Computed values

With HSE06, we obtain for a Taᵢ center in diamond cubic elemental silicon (charge +1, spin 1, about C3v symmetry, nucleus: Si with 4 Si at 2.35 to 2.36 Å, 4.52 Å from the atom with the most spin, mean of 3 alike) (remark: the ground state is unsure; sensitive to the k-mesh; the isotropic part lacks core polarization) a ²⁹Si HFC Axx (principal value of smallest magnitude) of 4.33 MHz, a ²⁹Si hyperfine parameter A2 (principal values ordered by magnitude) of 4.52 MHz and a silicon-29 hyperfine interaction along the principal axis of strongest coupling of 5.32 MHz.